Computed values

Compound; System; Method; Result
first intermediate along the Si–N bond-breaking pathway for Si(OH)₃-NHSi(OH)₃ (SiN_x cluster model) + H₃PO₄ in water; "3 further explicit waters, etchant at 1 mol/L, associative path; at this point: adduct"; ωB97M-V/SMD//B3LYP-D4; "Si-N Wiberg bond order (bond to the leaving group) 0.39; intrinsic atomic orbital charge on the central Si 1.87 e; intrinsic atomic orbital charge on the leaving N -0.96 e"
the seventh transition state in the aqueous cleavage of the Si-N bond of Si(NH2)F2-N(SiH3)2 (a cluster model of silicon nitride) by water (helped by NH3); "3 further explicit waters, etchant at 1 mol/L, associative path; at this point: Si-N breaks"; ωB97M-V/SMD//B3LYP-D4; "Si-N Wiberg bond order (bond to the leaving group) 0.16; intrinsic atomic orbital charge on the central Si 1.91 e; intrinsic atomic orbital charge on the leaving N -1.14 e"
the first transition state in the aqueous cleavage of the Si-N bond of SiF3-NHSi(NH2)3 (a cluster model of silicon nitride) by F⁻; "3 further explicit waters, etchant at 1 mol/L, associative path; at this point: Si-F forms"; ωB97M-V/SMD//B3LYP-D4; "Si-N Wiberg bond order (bond to the leaving group) 0.86; intrinsic atomic orbital charge on the central Si 2.05 e; intrinsic atomic orbital charge on the leaving N -1.22 e; Si-F Wiberg bond order (forming bond) 0.05"
intermediate in the aqueous cleavage of the Si-N bond of Si(CH2SiH3)(OH)2-NHSiH3 (a cluster model of SiCN) by HF2⁻ with NH4⁺; "3 further explicit waters, etchant at 1 mol/L, its parts already together, associative path; at this point: adduct"; ωB97M-V/SMD//B3LYP-D4; "Si-N Wiberg bond order (bond to the leaving group) 0.35; intrinsic atomic orbital charge on the central Si 1.80 e; intrinsic atomic orbital charge on the leaving N -0.95 e; Si-F Wiberg bond order (new bond) 0.51"
the second transition state in the aqueous cleavage of the Si-N bond of SiH(OH)2-NHSiH3 (a cluster model of silicon nitride) by two HF; "3 further explicit waters, etchant at 1 mol/L, its parts already together, associative path; at this point: Si-N breaks"; ωB97M-V/SMD//B3LYP-D4; "Si-N Wiberg bond order (bond to the leaving group) 0.06; intrinsic atomic orbital charge on the central Si 1.73 e; intrinsic atomic orbital charge on the leaving N -1.02 e"
third transition state in the aqueous cleavage of the Si-N bond of Si(CH3)(OH)2-NHSiH3 (a cluster model of SiCN) by F⁻ with NH4⁺; "3 further explicit waters, etchant at 1 mol/L, its parts already together, associative path; at this point: Si-N breaks"; ωB97M-V/SMD//B3LYP-D4; "Si-N Wiberg bond order (bond to the leaving group) 0.18; intrinsic atomic orbital charge on the central Si 1.84 e; intrinsic atomic orbital charge on the leaving N -0.97 e"
second transition state in the aqueous cleavage of the Si-N bond of Si(OSiH3)3-NHSiH3 (a cluster model of silicon oxynitride) by H2PO4⁻; "3 further explicit waters, etchant at 1 mol/L, associative path; at this point: 2 H transfers"; ωB97M-V/SMD//B3LYP-D4; "Si-N Wiberg bond order (bond to the leaving group) 0.61; intrinsic atomic orbital charge on the central Si 1.82 e; intrinsic atomic orbital charge on the leaving N -1.07 e"
fourth intermediate in the aqueous cleavage of the Si-N bond of Si(NHSiH3)(OH)2-NHSiH3 (a cluster model of silicon nitride) by acid hydrolysis with H3O⁺; "3 further explicit waters, etchant at 1 mol/L, associative path; at this point: adduct"; ωB97M-V/SMD//B3LYP-D4; "Si-N Wiberg bond order (bond to the leaving group) 0.44; intrinsic atomic orbital charge on the central Si 1.83 e; intrinsic atomic orbital charge on the leaving N -0.93 e"